Computed values

1. Sc(cyclo[C(CH2)CHCHCHCH])(MeCp) adsorbed on Sc/Si-terminated ScSi(010) (axes c < a < b): rev-vdW-DF2 shortest bond from adsorbate Sc to surface Si 2.81 Å, shortest bond from adsorbate Sc to surface Sc 3.42 Å, shortest bond from adsorbate C to surface Sc 2.38 Å, shortest bond from adsorbate H to surface Sc 2.13 Å, longest Sc-C bond length within the adsorbate 2.64 Å, longest C-C bond length within the adsorbate 1.50 Å
2. single O atom adsorbed on Pd(111): DFT (PBEsol) distance to the nearest Pd atom (at the easiest hop's saddle) 1.91 Å, height above the clean surface's outermost atom (at the easiest hop's saddle) 1.29 Å, Bader charge (at the easiest hop's saddle) -0.67 e, magnitude of its Hirshfeld spin moment (at the easiest hop's saddle) 0.00 μB
3. near-interfacial V_O in an amorphous Al2O3/In3GaZn2O8 bilayer, both layers amorphous, 1.3 Å into the amorphous Al2O3 from interface 1, total charge +2, reaction: H in the O vacancy + H on a nearby anion → the vacancy + H2: hybrid DFT (HSE06) (remark: one path at one site in one model; an end point may not be fully relaxed; may include a change elsewhere in the stack; the path dips below its start; not checked against measurements) forward barrier 0.09 eV, reaction energy (final less initial state) -0.29 eV
4. elementary step CF3C(O)2CHC(O)O* + * → CF3C(O)2CHCO* + O* on Cu(111): RPBE//rev-vdW-DF2 (remark: not checked against measurements) reaction energy (each species adsorbed separately) 0.11 eV
5. RuAl (Pm-3m), in uniaxial strain normal to (100), lateral lattice held: DFT (r2SCAN) (remark: run without spin, though a magnetic state lies lower at the highest stress) volume change (at 1.2% tensile strain) 1.2 %, volume change (at 3% tensile strain) 3.0 %, volume change (at 6% tensile strain) 6.0 %, volume change (at 9% tensile strain) 9.0 %, volume change (at 12% tensile strain) 12.0 %, volume change (at 15% tensile strain) 15.0 %
6. In-Ga-Zn oxide (amorphous, 3:1:2 metal atomic ratio), In atom (bonded to 5 O and 1 H; to 6 O without the defect; 2.06 Å from the defect) at an O vacancy holding one H (charge +1; as H on metal; the missing O was bonded to 2 In, 1 Ga and 1 Zn; nearest metals Zn at 2.0 Å, In at 2.1 Å, Ga at 2.3 Å, In at 2.5 Å and Zn at 3.2 Å): HSE06 on r2SCAN geometries (remark: such values missed their lab check, which had only other elements; a learned potential made the glass) quadrupole coupling C_Q of ¹¹⁵In 308 MHz
7. IrAl (Pm-3m), interstitial sulfur (S_{i}), lowest-energy site, S coordinated by 2 Al and 3 Ir, S from H2S with H2 as by-product: DFT (r2SCAN) (remark: not checked against measurements; the real crystal is probably full of vacancies, unlike this ideal one; the small cell strains the interstitial, raising its energy) solution energy (without zero-point energy) 7.11 eV, solution energy (with zero-point energy) 7.05 eV
8. amorphous In-Zn oxide (In:Zn = 2:1), O atom (bonded to 2 In and 2 Zn; 3.45 Å from the defect) at interstitial H (charge +1; as a hydroxyl; nearest metals Zn at 2.7 Å, In at 2.7 Å, In at 2.9 Å, Zn at 3.0 Å and In at 3.2 Å): DFT (r2SCAN) (remark: not checked against measurements; a learned potential made the glass; without the cell's charged background, about 0.2 eV higher per unit of positive charge; with the core hole its sign may differ) initial-state O 1s binding-energy shift (relative to its element's mean in the defect-free film) -0.24 eV, initial-state O 1s binding-energy shift (relative to the same atom without the defect) -0.06 eV
9. F⁻-induced Si–Ge bond scission in the SiGe model cluster SiH(GeH3)F-GeH3 in water, extra explicit waters: 3, etchant: 1 M, mechanism: associative: ωB97M-V/SMD//B3LYP-D4 (remark: this method missed its lab check) electronic energy of the reactant complex relative to the separated reactants -35.1 kJ/mol, electronic energy of the first intermediate relative to the separated reactants (adduct) -65.4 kJ/mol, electronic energy of the second transition state relative to the separated reactants (Si-Ge breaks) -22.3 kJ/mol, electronic energy of the second intermediate relative to the separated reactants (with the bond broken and a new group on the center) -25.7 kJ/mol, electronic energy of the third intermediate relative to the separated reactants (with the bond broken and a new group on the center) -35.1 kJ/mol, electronic energy of the fourth transition state relative to the separated reactants (H transfer) -17.8 kJ/mol
10. chlorine-terminated m-HfO2(-111) with a Cl surface density of 9.2 nm⁻², reaction Hf* + 4 Cl* + 2 PMe3(g) → Hf vacancy + HfCl4(PMe3)2(g) at a top Hf atom (originally bonded to 4 O and 3 Cl), 1.31 nm² slab cell: HSE06-D3(BJ)//r2SCAN+rVV10 (remark: not checked against measurements; includes the strain of a crowded layer; may include a rearrangement of the surface) overall reaction energy per atom removed -0.30 eV
11. XeF2 adsorbed on the clean Ni(111) surface, coverage 1.20 per nm², reacted: split into Xe (unbound) and 2 × F (on Ni), 2 Xe-F bonds opened: r2SCAN+rVV10 shortest bond from adsorbate F to surface Ni 2.01 Å
12. TaN (P-6m2), WC-type structure, in biaxial tension in (10-10), equal strains in the plane, free along its normal: DFT (r2SCAN) strain normal to the plane (at 0.8% biaxial strain) -0.4 %, strain normal to the plane (at 2% biaxial strain) -1.0 %, strain normal to the plane (at 4% biaxial strain) -1.9 %, strain normal to the plane (at 6% biaxial strain) -2.7 %, strain normal to the plane (at 8% biaxial strain) -3.5 %, strain normal to the plane (at 10% biaxial strain) -4.2 %
13. single gas-phase pair of neutral Cl atoms, lowest-energy state found, with respect to the isolated atoms: scalar-relativistic r2SCAN (remark: not checked against measurements) interaction energy (1 Å apart) 77.14 eV, interaction energy (1.1 Å apart) 46.86 eV, interaction energy (1.2 Å apart) 27.61 eV, interaction energy (1.3 Å apart) 15.51 eV, interaction energy (1.4 Å apart) 7.964 eV, interaction energy (1.5 Å apart) 3.302 eV
14. CF3C(O)2CC(CF3)O* dissociation into CC(CF3)O* and CF3C(O)O* on Rh(211): r2SCAN+rVV10//rev-vdW-DF2 (remark: the same calculation in rev-vdW-DF2 missed its lab check; the slab's lower magnetic state isn't used) activation barrier from the adsorbed reactant 0.32 eV
15. a free-standing (11-20) film of 5 cation layers cut from hexagonal (P-3m1) La2O3, indexed on a 3.9 × 3.9 × 6.1 Å cell, bare: one-shot HSE06 on r2SCAN+rVV10 orbitals and geometries (remark: not checked against measurements; the k-mesh can miss a band edge) electron affinity (from the bulk band edge, mean of both faces) -0.31 eV
16. bare Ru(0001), ordered monolayer of the alkyne C20H38 (R-C≡CH → RCC* + ½ H2, R = octadecyl), 5.29 molecules per nm², 1 per cell: r2SCAN+rVV10 on rev-vdW-DF2 geometries (remark: not checked against measurements) reaction energy per molecule (from the uncoated surface and the gas, negative if favourable) -4.02 eV, work function of the uncoated surface 5.16 eV
17. gas-phase reaction Al(iPr-amd)Cl2 → Al(CH3)Cl2 + CH3CH(CH3)NC(CH3)NCHCH3, iPr-amd: N,N'-diisopropylacetamidinate: transition-state theory on PBE0-D3(BJ) with Lindemann falloff (remark: the same calculation in ωB97M-V missed its lab check on main-group rates; the saddle lies below the separated products; a bond opens before this saddle, over an unknown barrier) log10 of an upper bound on the rate constant in s⁻¹ (300 °C, in 100 Pa of N2) -10.3
18. the gas-phase ion-pair formation e⁻ + GaClI2 → GaI2⁺ + Cl⁻ + e⁻: r2SCAN-D4//ωB97X-D3(BJ) (remark: not checked against measurements) thermochemical threshold energy at 0 K 7.85 eV
19. interstitial H near the interface of nitrided SiO2 on 4H-SiC(11-20), 6.8 Å into the 4H-SiC from interface 2, bonded to 1 C at charge +1, bonded to 4 Si at charge -1: HISS (remark: one site in one model; a metastable level in HSE06; the same calculation in HSE06 missed its lab check) transition level above valence band of 4H-SiC (+1/0) 2.78 eV, transition level above valence band of 4H-SiC (0/-1) 1.52 eV
20. FE BaTiO3 (tetragonal, P4mm, (001) orientation) between the Ir-terminated faces of two IrAl(001) electrodes shorted together, 16 cation planes thick, ending in TiO2 below and BaO above, CsCl-type IrAl strained to fit the film, abrupt single-domain model, at the top electrode: TASK on r2SCAN+rVV10 geometries (remark: the same calculation in r2SCAN+rVV10 missed its lab check; the electrode is strained by up to 6.2%; carriers spilled into the film in r2SCAN+rVV10, so barriers and fields reflect a pinned band edge, not the interface; includes any change in the interface's bonding) change in the electron barrier on polarization switching (pointing away from the electrode minus toward it) -1.06 eV
21. alpha-aluminium oxide, defect pair of a gallium dopant on an aluminum site and a carbon dopant on an oxygen site (GaAl–CO), charge -2, C1 symmetry, local vibrational mode: the 2nd highest of 2: PBEsol at r2SCAN's lattice (remark: its lab check passed, but had no case like this; the structure may be metastable in r2SCAN; may lie within the host's longitudinal optical band) harmonic wavenumber 887 cm-1
22. InP (F-43m), coherent twin boundary on (111), a rotation twin, under 2% compressive biaxial strain in the plane: DFT (r2SCAN) (remark: not checked against measurements) fault energy 5.7 mJ/m²
23. Na single atom on defective free-standing 1H-WS2 monolayer with a four-atom vacancy (1 W + 3 neighbouring S) cut from the upper side, adsorbed from below: r2SCAN+rVV10 (remark: this method missed its lab check) height above the sheet's mid-plane -2.82 Å
24. vanadium–cesium neutral-atom pair in isolation, lowest-energy state found, with respect to the isolated atoms: scalar-relativistic MP2 (remark: not checked against measurements) interaction energy (0.9 Å apart) 268.7 eV, interaction energy (1 Å apart) 177.7 eV, interaction energy (1.1 Å apart) 116.5 eV, interaction energy (1.2 Å apart) 78.59 eV, interaction energy (1.3 Å apart) 52.87 eV, interaction energy (1.4 Å apart) 35.19 eV
25. CH3I(ads) on NiSi2(111) with Si termination: rev-vdW-DF2 C-H bond length within the adsorbate 1.09 Å, C-I bond length within the adsorbate 2.15 Å
26. 5-layer stack of WSe2 in AbA BcB AbA BaB CbC stacking, stacking order: bottom → top, anions: uppercase: r2SCAN+rVV10 (remark: not checked against measurements) conduction band minimum relative to the vacuum above (at 0.53 of the way from Γ to K) -3.772 eV, share of the conduction band minimum on layer 1 from the bottom 5 %, share of the conduction band minimum on layer 2 from the bottom 14 %, share of the conduction band minimum on layer 3 from the bottom 34 %, share of the conduction band minimum on layer 4 from the bottom 33 %, share of the conduction band minimum on layer 5 from the bottom 15 %
27. amorphous In-Zn oxide (In:Zn = 1:3), O atom (bonded to 1 In and 3 Zn; 2.82 Å from the defect) at interstitial H (charge +1; as a hydroxyl; nearest metals Zn at 2.3 Å, Zn at 2.3 Å, Zn at 2.5 Å, Zn at 2.5 Å and In at 2.6 Å): HSE06 on r2SCAN geometries (remark: such values missed their lab check; a learned potential made the glass) quadrupole coupling C_Q of ¹⁷O -1.39 MHz
28. (0001)-oriented β-Si3N4 with surface concentrations of 6.0 × 10¹⁴ NH2/cm² and 6.0 × 10¹⁴ NH/cm², N atom (in BCl2H5HfN3; bonded to H, B and Hf; donating an H bond to N) of the adsorbed product of the step Hf-N-H* + BCl3 → Hf-N-BCl2* + HCl (earlier: HfCl4 binds at N-H and loses Cl as HCl, then NH3 replaces the grafted group's Cl with NH2, releasing HCl (three times)), adsorbate coverage of 0.67 per nm²: r2SCAN ΔSCF on r2SCAN+rVV10 geometries (remark: not checked against measurements; the product may have lower forms) core-level N 1s binding-energy shift (relative to N bonded to 3 H in gaseous NH3) -5.49 eV, initial-state part of the N 1s shift (relative to N bonded to 3 H in gaseous NH3) -2.31 eV, final-state (screening) part of the N 1s shift (relative to N bonded to 3 H in gaseous NH3) -3.18 eV
29. a-Zn2SiO4, reaction Zn-O + H2O → Zn-OH + H-O of one molecule with one Zn-O bond, one representative scissile bond (1.9 Å), attacked Zn centre bound to 4 O, leaving-group O bound to 1 Si and 2 Zn at 113° and 119° to the scissile bond: rev-vdW-DF2 on r2SCAN+rVV10 geometries (remark: barely checked against measurements; a learned potential made the glass; other bonds change too; probably about 0.2 eV too low, to judge by coupled cluster on molecules; the search is unsure in glasses with a metal; the attacked bond doesn't fully break; includes a lasting rearrangement of the glass; a higher saddle may lie on the way) transition-state energy (relative to the free gas and the empty glass) 1.12 eV
30. splitting of SiIOH* into OH* and SiI* on the tetragonal MoSi2(112) surface with silicon as the outermost layer: harmonic transition-state theory on rev-vdW-DF2 (remark: this method missed its lab check on barriers; the surface itself rearranges; no saddle, as the path falls straight to the products; further bonds break past the saddle) log10 of the backward rate constant in s⁻¹ (300 °C, per site at unit coverages) 9.6
31. aqueous etch step in which acetic acid breaks the In-P bond of the InP model cluster In(OH)2(H2O)-PH2, 3 additional explicit waters, etchant concentration 1 mol/L, via initial coordination of the entering group to the metal: ωB97M-V/SMD//B3LYP-D4 (remark: this method missed its lab check; in ωB97M-V/SMD it lies below a neighboring minimum, so is no barrier from that side; includes the metal's uptake of water; the metal may hold too few waters) Gibbs energy of the fourth transition state relative to the separated reactants (In-P breaks, 25 °C) -2.4 kJ/mol
32. Al(CH3)3···HOSiH2OSiH2OH reactant complex on the gas-phase pathway to Al(OSiH2OSiH2OH)(CH3)2 + CH4, singlet; second reactant: a molecular model of a pair of neighbouring silanols; surface modeled: silica: ωB97X-D3(BJ) Al-C distance (bond that the reaction breaks) 1.99 Å, Al-C Mayer bond order (bond that the reaction breaks) 0.99, H-O distance (bond that the reaction breaks) 0.97 Å, H-O Mayer bond order (bond that the reaction breaks) 0.89, Al-O distance (bond that the reaction forms) 2.02 Å, Al-O Mayer bond order (bond that the reaction forms) 0.42